{"compound": "clean NiSi(010) surface (indexed in Pnma with b as the shortest axis)", "system": "surface Si atom (bonded to H, 4 Ni and Si; 0.1 Å above the adsorbate-free surface's top heavy atom; one of 2 alike) beside reacted H2Se (split into Se (on Ni and Si) and 2 × H (on Si)), θ = 0.89 nm⁻²", "method": "RPBE ΔSCF on r2SCAN+rVV10 geometries", "remark": "its lab check passed, but had no case like this; the thin slab distorts; the surface is metastable, as it has a lower form; other products may be lower", "Si 2p3/2 core-level binding energy relative to EF (calibrated against one experimental peak) [eV]": 99.21, "Si 2p3/2 chemical shift referenced to the substrate's own Si 2p3/2 line [eV]": -0.47}
{"compound": "reaction in which HF2⁻, accompanied by NH4⁺, splits the Si–N bond of the silicon nitride model fragment Si(NH2)2(OH)-NHSiH3 in an aqueous medium", "system": "3 extra explicit H2O, [preassociated etchant] = 1 M, associative mechanism", "method": "LC-ωPBE-D3(BJ)/SMD//B3LYP-D4", "remark": "this method missed its lab check", "relative Gibbs energy of intermediate 3 (adduct, 25 °C, separated reactants = 0) [kJ mol⁻¹]": -44.0, "Gibbs free energy of the fourth transition state (H transfer) relative to the separated reactants at 25 °C [kJ mol⁻¹]": -22.6, "ΔG for forming the fourth intermediate, an adduct, from the isolated reactants at 25 °C [kJ mol⁻¹]": -24.3, "free energy ΔG at 25 °C of transition state 5 (transfer of hydrogen) relative to the free reactants [kJ mol⁻¹]": -14.8, "free energy of intermediate 5 (adduct) at 25 °C with respect to the separated reactants [kJ mol⁻¹]": -16.0, "ΔG(TS6, Si–N cleavage) vs. separated reactants at 25 °C [kJ mol⁻¹]": -0.1}
{"compound": "isolated neutral Sb–Hg atom pair", "system": "lowest state found, referenced to the free atoms", "method": "scalar-relativistic r2SCAN", "remark": "not checked against measurements", "V(r = 0.9 Å) [eV]": 542.9, "V(r = 1 Å) [eV]": 346.7, "V(r = 1.1 Å) [eV]": 223.5, "V(r = 1.2 Å) [eV]": 145.1, "V(r = 1.3 Å) [eV]": 94.12, "V(r = 1.4 Å) [eV]": 61.22}
{"compound": "a-InGaZnO (In:Ga:Zn = 3:1:2)", "system": "O atom (bonded to 1 In and 2 Zn; 3.24 Å from the defect) at interstitial H (charge -1; as H on metal; nearest metals Zn at 1.8 Å, In at 1.9 Å, In at 2.8 Å, Zn at 3.1 Å and Ga at 3.3 Å)", "method": "HSE06 on r2SCAN geometries", "remark": "such values missed their lab check; a learned potential made the glass; usually not the lowest form at this charge", "oxygen-17 quadrupolar coupling C_Q [MHz]": 4.22}
{"compound": "otherwise H-passivated 4H-SiC(000-1)", "system": "reaction PH2* → PH* + H* (decomposition of an adsorbed fragment; the group's H moves to a surface C atom that is two bonds from its site) at two neighbouring top atoms (C-PH2 and bare C), surface cell area 0.98 nm²", "method": "r2SCAN+rVV10", "H-C bond length of the newly formed bond in the product [Å]": 1.10}
{"compound": "clean GaAs(001)-β2(2×4)", "system": "reaction GaCl3(g) → GaCl2* + Cl* (dissociative adsorption; GaCl2 goes to the Ga atom and Cl to the As atom) at a threefold atom at the trench's edge and the dimer atom that it bears (bare Ga and bare As), 2.55 nm² cell", "method": "rev-vdW-DF2//r2SCAN+rVV10", "remark": "r2SCAN+rVV10 missed its lab check on barriers; one fragment hasn't reached its own site; other bonds change too", "barrier for the reverse reaction [eV]": 0.06}
{"compound": "an adlayer of CH3CH(CH3)O on Si-terminated TiSi(210) (axes b < c < a)", "system": "0.97 nm² cell", "method": "rev-vdW-DF2", "surface work function at 4.1 adsorbates/nm² [eV]": 3.62, "mean Bader partial charge summed over each adsorbate, at 4.1 adsorbates per square nanometer [e]": -0.52, "surface work function at 5.1 adsorbates/nm² [eV]": 3.45, "mean Bader partial charge summed over each adsorbate, at 5.1 adsorbates per square nanometer [e]": -0.61}
{"compound": "clean Mo(110)", "system": "reaction OctSH → C8H17S* + H* (by S-H scission; OctSH = 1-octanethiol), 1.54 nm² periodic slab, gas held at 10 Pa", "method": "transition-state theory on r2SCAN+rVV10", "remark": "this method missed its lab check on sticking probabilities; an upper limit; no saddle was found", "log10 of the net turnover frequency in s⁻¹ at 150 °C, neglecting competing reactions": 4.3, "log10 of the net turnover frequency in s⁻¹ at 250 °C, neglecting competing reactions": 4.3, "log10 of the net turnover frequency in s⁻¹ at 350 °C, neglecting competing reactions": 4.2, "log10 of the net turnover frequency in s⁻¹ at 450 °C, neglecting competing reactions": 4.2}
{"compound": "second transition state in the aqueous cleavage of the Si-Si bond of SiH(OH)-SiH2 in the ring SiH(OH)(SiH2)4 (a cluster model of amorphous silicon) by water", "system": "3 further explicit waters, in pure water, direct path with no adduct; at this point: 2 H transfers", "method": "ωB97M-V/SMD//B3LYP-D4", "IAO charge on the central Si atom [e]": 1.23, "leaving Si atom charge (IAO) [e]": -0.16}
{"compound": "an isolated pair of neutral S and Sr atoms", "system": "lowest electronic state found, the interaction energy over the bare nuclei's repulsion", "method": "scalar-relativistic r2SCAN", "remark": "not checked against measurements", "φ(r = 1.1 Å)": 0.0102, "φ(r = 1.2 Å)": 0.00730, "φ(r = 1.3 Å)": 0.00525, "φ(r = 1.4 Å)": 0.00377, "φ(r = 1.5 Å)": 0.00264, "φ(r = 1.6 Å)": 0.00178}
{"compound": "OH-terminated amorphous Al2O3 (7.2 OH nm⁻²)", "system": "C atom (bonded to 3 H and N; one of 2 alike) of intact adsorbed HNMe2, θ = 0.90 nm⁻²", "method": "PBEsol ΔSCF on r2SCAN+rVV10 geometries", "remark": "one small patch, and a learned potential made the glass; the surface is metastable, as it has a lower form", "EB(C 1s) (adsorbate-free surface E_vac = 0, calibrated to one experimental line) [eV]": 291.35}
{"compound": "C15 LaOs2", "space_group": "Fd-3m", "system": "r2SCAN structure", "method": "PBEsol", "ρ₀λ product (constant mean free path approximation) [×10⁻¹⁶ Ω m²]": 10.8}
{"compound": "surface-bound H2O on aluminum-terminated Al3Ti(110)", "method": "detailed balance with unit sticking on rev-vdW-DF2", "remark": "this method missed its lab check on binding energies", "base-10 logarithm of the desorption rate constant in s⁻¹ at 200 °C": 10.2, "base-10 logarithm of the desorption rate constant in s⁻¹ at 300 °C": 11.0, "base-10 logarithm of the desorption rate constant in s⁻¹ at 400 °C": 11.5}
{"compound": "the gas-phase dissociative electron attachment e⁻ + SiMe3(NHSiMe3) → SiMe3⁻ + NHSiMe3", "method": "CCSD(T)//ωB97X-D3(BJ)", "remark": "not checked against measurements", "thermodynamic threshold (T = 0 K) [eV]": 4.10}
{"compound": "O adatom on clean β-Ga2O3(010)", "system": "θ = 0.73 nm⁻²", "method": "rev-vdW-DF2//r2SCAN+rVV10", "remark": "not checked against measurements; its spin isn't that in which it was relaxed; the gap nearly closes, so it's sensitive to the cell and method; the surface is metastable, as it has a lower form", "ΔE_ads (negative means binding) [eV]": -3.11, "E_ads (vs. ½ O2) [eV]": -0.03}
{"compound": "lutetium-doped wurtzite AlN (33.3% of cation sites)", "system": "zero pressure, one Al32Lu16N48 SQS", "method": "r2SCAN+rVV10", "mean Al charge state from Bader partitioning, positive for electron loss [e]": 2.49, "mean Lu charge state from Bader partitioning, positive for electron loss [e]": 1.92, "mean N charge state from Bader partitioning, positive for electron loss [e]": -2.30}
{"compound": "interstitial H in amorphous In-Zn oxide (In:Zn = 1:5)", "system": "mean over sites, Fermi level at the conduction band minimum, against ½H2", "method": "HISS", "remark": "a learned potential made the glass; not checked against measurements; some of its traps are shallow in r2SCAN, and may ionise in a larger cell", "defect formation energy, q = -1 [eV]": 0.49}
{"compound": "a-In-Ga-O (cation ratio In:Ga = 1:5)", "system": "O atom (bonded to 3 Ga; 3.72 Å from the defect) at interstitial H (charge +1; as a hydroxyl; nearest metals Ga at 2.4 Å, Ga at 2.5 Å, In at 2.5 Å, Ga at 2.8 Å and Ga at 2.9 Å)", "method": "r²SCAN", "remark": "such values missed their lab check; a learned potential made the glass", "oxygen-17 quadrupolar coupling C_Q [MHz]": 7.11, "EFG asymmetry parameter η": 0.10}
{"compound": "isolated neutral Co–As atom pair", "system": "lowest state found, referenced to the free atoms", "method": "scalar-relativistic ωB97M-V", "remark": "not checked against measurements", "V(r = 0.6 Å) [eV]": 781.7, "V(r = 0.7 Å) [eV]": 460.2, "V(r = 0.8 Å) [eV]": 274.1, "V(r = 0.9 Å) [eV]": 165.1, "V(r = 1 Å) [eV]": 98.80, "V(r = 1.1 Å) [eV]": 59.94}
{"compound": "hydrogen-terminated silicon (110) surface with one H atom on each topmost Si", "system": "(tert-butyl)phosphine adsorbed, 1.25 nm² surface unit cell", "method": "transition-state theory on ωB97M-V//r2SCAN+rVV10", "remark": "not checked against measurements", "log10 of the molecular desorption rate constant in s⁻¹ at 150 °C": 12.7}
{"compound": "SiO2-covered Si(001) (model #3)", "system": "O atom (bonded to 2 Si at 1.63 to 1.66 Å with an angle of 130°; 3.4 Å from the defect's centre; 0.8 Å into the amorphous SiO2 from the interface) at a Si dangling bond (backed by three Si) (charge 0; spin moment 1 μB; 0.9 Å into the Si from the interface) in a stack", "method": "PBEsol ΔSCF on HSE06 geometries", "remark": "atoms' shifts narrowly missed their lab check; one small model of the interface", "O 1s ΔBE, initial-state part (with defect minus without, same atom) [eV]": 0.01, "O 1s chemical shift due to final-state effects, relative to the same atom in the defect-free system [eV]": -0.03}
{"compound": "HfO2(001) (monoclinic phase, bare surface)", "system": "etch step CHF3(g) → CHF2 (on 1 Hf and 1 O) + F (on 2 Hf) (CHF3 breaking its C-F bond), surface unit cell of 1.06 nm²", "method": "r2SCAN+rVV10", "remark": "the surface is metastable, as it has a lower form", "atomic charge of the reacting Hf atom at the transition state from Bader analysis [e]": 2.71, "atomic charge of the reacting O atom at the transition state from Bader analysis [e]": -1.32, "atomic charge of the reacting C atom at the transition state from Bader analysis [e]": 1.50, "atomic charge of the reacting F atom at the transition state from Bader analysis [e]": -0.72}
{"compound": "clean Ru(0001)", "system": "tetrakis(dimethylamido)hafnium adsorbed on a full inhibitor layer of 1,3-dimethylimidazol-2-ylidene (bound by IMe → C5H7N2* + ½ H2; 3.8 per nm²), 1.57 nm² surface unit cell", "method": "transition-state theory on r2SCAN+rVV10", "remark": "not checked against measurements; with estimated vibrations", "log10 of the molecular desorption rate constant in s⁻¹ at 150 °C": 11.6}
{"compound": "amorphous In-Ga-Zn oxide (In:Ga:Zn = 1:3:6)", "system": "Ga atom (neighbours O at 1.79, 1.86, 1.88 and 1.88 Å; nearest metal Zn at 2.83 Å; 2.54 Å from the defect) at interstitial H (charge 0; as H on metal; nearest metals Ga at 1.8 Å, Ga at 2.5 Å, Zn at 2.7 Å, Zn at 3.1 Å and Zn at 3.3 Å)", "method": "LAK on r2SCAN geometries", "remark": "a learned potential made the glass; this form is never the stable one in HSE06", "s-like net spin within the atom's PAW radius [electrons]": -0.002, "p contribution to the atom's net spin in its projector augmented-wave (PAW) sphere [electrons]": -0.004, "d-orbital spin population in the atom's PAW sphere [electrons]": 0.001}